Calculations on atomic Cl adsorbed on Rh(211) precovered with 7.5 O per nm² (1.07 nm² cell) with rev-vdW-DF2 yield a shortest interfacial Cl–Rh bond, adsorbate Cl to surface Rh of 2.35 angstrom.